Simulation summary

## PbGe3Se2Te2 (space group Fmm2, No. 42)
r2SCAN results
ΔEf: -0.16 eV/atom

## AgCuGa2Te3Se (space group Pc, No. 7)
r2SCAN results
ΔEf: -0.35 eV/atom

## Ag2CaGe (space group Fm-3m)
PET-OMAD-S (machine-learned potential) results
ΔEf: -0.23 eV/atom

## Ti2Al7 (space group Fmmm)
SevenNet-l3i5 (machine-learned potential) results
ΔEf: -0.27 eV/atom

## NiPd3InBi (space group P3m1, No. 156)
r2SCAN results
ΔEf: -0.19 eV/atom

## Cu2Ga2SSe3 (space group P1, No. 1)
PET-OMat-S+D3(BJ) (machine-learned potential) results
ΔEf: -0.48 eV/atom

## MnPt15 (space group Pm-3m)
LAK results
remark: doubtful: it includes the strain energy of another functional's geometry
ΔEf: -0.02 eV/atom

## Fe6Al5Ga3 (space group Pm, No. 6)
r2SCAN results
remark: doubtful
ΔEf: -0.10 eV/atom

## Ga3AlPAs3 (space group Pmm2, No. 25)
r2SCAN results
ΔEf: -0.52 eV/atom

## Ta5AlC2 (space group P-6m2, No. 187)
HSE06 results
remark: doubtful: it includes the strain energy of another functional's geometry
ΔEf: -0.56 eV/atom

## CuSnO2 (space group Imma)
LDA results
remark: not the ground state; doubtful: it includes the strain energy of another functional's geometry
ΔEf: -0.96 eV/atom

## Pd5GaP (space group P4/mmm, No. 123)
r²SCAN+rVV10 results
ΔEf: -0.60 eV/atom

## NbHf2SiC4 (space group P3m1, No. 156)
HSE06 results
remark: doubtful: it includes the strain energy of another functional's geometry
ΔEf: -0.12 eV/atom

## hydrogen iodide (HI) (space group Pnma, No. 62)
r²SCAN+D3(BJ) results
ΔEf: -0.19 eV/atom

## Sr2Ca3Pt2 (space group C2/m)
PBEsol results
ΔEf: -0.60 eV/atom

## thorium diselenide (ThSe2) (space group P4/nmm, No. 129)
MS-B86bl results
remark: doubtful: it includes the strain energy of another functional's geometry
ΔEf: -1.57 eV/atom

## CdHgTiSe4 (space group I-4, No. 82)
PBEsol results
ΔEf: -0.55 eV/atom

## Ca2Au2AsSb (space group P3m1)
LDA results
remark: doubtful: it includes the strain energy of another functional's geometry
ΔEf: -0.87 eV/atom

## HfSeBr2 (space group R3m, No. 160)
HSE06 results
ΔEf: -0.94 eV/atom

## MgY2Pd3 (space group P4/mmm, No. 123)
LDA results
ΔEf: -0.82 eV/atom

## ZnPb3S4 (space group R-3m, No. 166)
BEEF-vdW results
remark: doubtful: it includes the strain energy of another functional's geometry
ΔEf: -0.55 eV/atom

## Hf3ScAs2 (space group P-4m2, No. 115)
HSE06 results
remark: doubtful: it includes the strain energy of another functional's geometry
ΔEf: -0.81 eV/atom

## V2GaB (space group P6_3/mmc, No. 194)
r²SCAN+SOC results
ΔEf: -0.41 eV/atom

## Ba2BiTaO6 (space group Amm2, No. 38)
MACE-MPA-0+D3(BJ) (machine-learned potential) results
ΔEf: -2.68 eV/atom